Calculated properties

Mg4CuZn, (100) film, about 13 Å thick, with In for the outermost Mg | DFT (PBEsol) | ⟨d$_{NN}$⟩: 2.678 Å | thickness between the outermost atoms: 11.81 Å | nearest-neighbour separation between a substitutional atom and the host film: 2.708 Å
cubic Fe3 Sn1(111) (space group Pm$\bar{3}$m, #221), slab thickness = 8.6 Å | DFT (PBEsol) | ⟨d$_{NN}$⟩: 2.511 Å | film thickness (nucleus to nucleus): 7.200 Å | shortest interatomic contact: 2.404 Å
Sr2CaZn9 (space group C2/m), (100) surface, 13.5 Å film | r2SCAN meta-GGA | ⟨d$_{NN}$⟩: 2.732 Å | film thickness (nucleus to nucleus): 12.45 Å | shortest interatomic contact: 2.473 Å
tetragonal N4 Ta1 Zr4(001) (space group I4/m, #87), slab thickness = 4.6 Å | r2SCAN meta-GGA | ⟨d$_{NN}$⟩: 2.190 Å | film thickness (nucleus to nucleus): 2.511 Å | shortest interatomic contact: 2.189 Å
rhombohedral In1 S1 Sb1 Sn1(11$\bar{2}$0) (space group R3m, #160), slab thickness = 7.1 Å | r2SCAN meta-GGA | ⟨d$_{NN}$⟩: 2.627 Å | film thickness (nucleus to nucleus): 5.293 Å | shortest interatomic contact: 2.542 Å
tetragonal In4 Sc4 Y5(101) (space group I4/m, #87), slab thickness = 13.2 Å | r2SCAN meta-GGA | ⟨d$_{NN}$⟩: 3.028 Å | film thickness (nucleus to nucleus): 12.00 Å | shortest interatomic contact: 2.844 Å
tetragonal Co1 Nb1 Ti2(110) (space group P4/mmm, #123), slab thickness = 8.5 Å | r2SCAN meta-GGA | ⟨d$_{NN}$⟩: 2.527 Å | film thickness (nucleus to nucleus): 6.401 Å | shortest interatomic contact: 2.379 Å
cubic Ge1 Mg1 Pd1 Pt1(110) (space group F$\bar{4}$3m, #216), slab thickness = 8.8 Å | r2SCAN meta-GGA | ⟨d$_{NN}$⟩: 2.589 Å | film thickness (nucleus to nucleus): 6.937 Å | shortest interatomic contact: 2.478 Å
monoclinic Au1 Cu8 Ni2(001) (space group C2/m, #12), slab thickness = 16.5 Å | r2SCAN meta-GGA | ⟨d$_{NN}$⟩: 2.462 Å | film thickness (nucleus to nucleus): 15.98 Å | shortest interatomic contact: 2.411 Å
KRhF6, (11-20) film, about 8 Å thick, with Cl for the outermost F | DFT (PBEsol) | ⟨d$_{NN}$⟩: 2.077 Å | thickness between the outermost atoms: 7.694 Å | nearest-neighbour separation between a substitutional atom and the host film: 2.222 Å
beta-W(110), slab thickness = 11.6 Å | r2SCAN meta-GGA | ⟨d$_{NN}$⟩: 2.567 Å | film thickness (nucleus to nucleus): 10.28 Å | shortest interatomic contact: 2.511 Å
Hf1 In2 O5, (001) thin film, about 11 Å thick, orientation given in the ordered crystal's axes, with vanadium in place of the outermost indium | DFT (PBEsol) | ⟨d$_{NN}$⟩: 1.971 Å | thickness between the outermost atoms: 8.226 Å | nearest-neighbour separation between a substitutional atom and the host film: 1.730 Å
tetragonal Al1 Mg4 Pd1(100) (space group I422, #97), slab thickness = 16.8 Å | r2SCAN meta-GGA | ⟨d$_{NN}$⟩: 2.716 Å | film thickness (nucleus to nucleus): 15.24 Å | shortest interatomic contact: 2.593 Å
tetragonal Al1 In4 Ti5(101) (space group P4/mmm, #123), slab thickness = 11.6 Å | r2SCAN meta-GGA | ⟨d$_{NN}$⟩: 2.818 Å | film thickness (nucleus to nucleus): 10.93 Å | shortest interatomic contact: 2.600 Å
tetragonal Cr1 Ir4(001) (space group I4/m, #87), slab thickness = 3.8 Å | r2SCAN meta-GGA (remark: doubtful) | ⟨d$_{NN}$⟩: 2.578 Å | film thickness (nucleus to nucleus): 2.073 Å | shortest interatomic contact: 2.569 Å
CdO (space group Pm-3n), (111) surface, 5.4 Å film | HSE06 hybrid DFT | ⟨d$_{NN}$⟩: 2.106 Å | film thickness (nucleus to nucleus): 3.563 Å | shortest interatomic contact: 2.063 Å
orthorhombic Cd1 Pb4 S5(100) (space group Immm, #71), slab thickness = 8.2 Å | HSE06 hybrid DFT | ⟨d$_{NN}$⟩: 2.631 Å | film thickness (nucleus to nucleus): 6.681 Å | shortest interatomic contact: 2.436 Å
tetragonal Ag1 Cu5 Ni1(100) (space group I4mm, #107), slab thickness = 3.9 Å | DFT (PBEsol) | ⟨d$_{NN}$⟩: 2.429 Å | film thickness (nucleus to nucleus): 3.126 Å | shortest interatomic contact: 2.227 Å
cubic Al1 Y3(111) (space group Pm$\bar{3}$m, #221), slab thickness = 8.2 Å | r2SCAN meta-GGA | ⟨d$_{NN}$⟩: 3.267 Å | film thickness (nucleus to nucleus): 5.685 Å | shortest interatomic contact: 3.182 Å
tetragonal Mo1 Nb5 W4(110) (space group P4/mmm, #123), slab thickness = 9.1 Å | r2SCAN meta-GGA | ⟨d$_{NN}$⟩: 2.733 Å | film thickness (nucleus to nucleus): 6.815 Å | shortest interatomic contact: 2.705 Å
Ca3Mg4 (space group I4/mmm), (101) surface, 11.1 Å film | r2SCAN meta-GGA | ⟨d$_{NN}$⟩: 3.218 Å | film thickness (nucleus to nucleus): 10.22 Å | shortest interatomic contact: 3.015 Å
SrCuBi (space group P-6m2), (11-20) surface, 9.1 Å film | r2SCAN meta-GGA | ⟨d$_{NN}$⟩: 2.794 Å | film thickness (nucleus to nucleus): 7.174 Å | shortest interatomic contact: 2.533 Å
tetragonal Mg5 Sc4(101) (space group I4/mmm, #139), slab thickness = 8.4 Å | r2SCAN meta-GGA | ⟨d$_{NN}$⟩: 3.090 Å | film thickness (nucleus to nucleus): 6.864 Å | shortest interatomic contact: 3.069 Å
trigonal Y2 Zn3 Zr1(10$\bar{1}$0) (space group P$\bar{3}$m1, #164), slab thickness = 4.2 Å | r2SCAN meta-GGA | ⟨d$_{NN}$⟩: 2.871 Å | film thickness (nucleus to nucleus): 2.956 Å | shortest interatomic contact: 2.843 Å
monoclinic Al2 C1 Fe2 La2(010) (space group C2/m, #12), slab thickness = 8.4 Å | r2SCAN meta-GGA | ⟨d$_{NN}$⟩: 2.180 Å | film thickness (nucleus to nucleus): 6.351 Å | shortest interatomic contact: 1.730 Å
orthorhombic Br1 I1 S2 Sc2 (space group Pmm2, #25), 2D slab, 1-layer slab | HSE06+D3 | ⟨d$_{NN}$⟩: 2.628 Å | thickness between the outermost atoms: 6.082 Å | unit cell dimension a: 3.828 Å | b: 5.065 Å
trigonal Sn2 Ta1 Ti3(10$\bar{1}$0) (space group P$\bar{3}$m1, #164), slab thickness = 16.1 Å | r2SCAN meta-GGA | ⟨d$_{NN}$⟩: 2.765 Å | film thickness (nucleus to nucleus): 15.19 Å | shortest interatomic contact: 2.702 Å
BaAuNiSn2 (space group P4/nmm), (100) surface, 9.4 Å film | r2SCAN meta-GGA | ⟨d$_{NN}$⟩: 2.779 Å | film thickness (nucleus to nucleus): 7.627 Å | shortest interatomic contact: 2.522 Å
monoclinic As3 Ga5 N1 P1(010) (space group Cm, #8), slab thickness = 7.6 Å | HSE06 hybrid DFT | ⟨d$_{NN}$⟩: 2.197 Å | film thickness (nucleus to nucleus): 6.535 Å | shortest interatomic contact: 1.870 Å
WV3Se8 (space group Cm), sheet, 1 layer | r2SCAN+D3(BJ) | ⟨d$_{NN}$⟩: 2.493 Å | thickness between the outermost atoms: 3.253 Å | unit cell dimension a: 3.315 Å | b: 11.54 Å
PbZrO3 (space group P21/c), (100) surface, 13.9 Å film | HSE06 hybrid DFT | ⟨d$_{NN}$⟩: 2.067 Å | film thickness (nucleus to nucleus): 12.30 Å | shortest interatomic contact: 1.930 Å
tetragonal Ag1 Cu3(110) (space group P4/mmm, #123), slab thickness = 11.4 Å | r2SCAN meta-GGA | ⟨d$_{NN}$⟩: 2.501 Å | film thickness (nucleus to nucleus): 9.867 Å | shortest interatomic contact: 2.420 Å